DFT results

crystal & case & method & remark & oxygen K-edge photoabsorption onset (defined by σ reaching 0.25 Mb) [eV] & absorption-weighted mean photon energy ⟨E⟩ at the O K edge from 528 to 548 eV [eV] & 1st peak energy in O K-XANES (of 2 peaks) [eV] & energy of the 2nd of 2 maxima in the oxygen K-edge X-ray absorption spectrum [eV] \\
\hline
amorphous InGaZnO4 & O atom (neighbours Ga at 1.91 Å (which has 4 O), Ga at 1.92 Å (4 O), Ga at 1.97 Å (5 O), Zn at 2.06 Å (6 O)), defect-free, quenched sample 2, 1 eV broadening, energy scale calibrated to ZnO's measured peak & r²SCAN with a full core hole & such values missed their lab check; a learned potential made the glass & 532.95 & 539.24 & 534.8 & 540.0 \\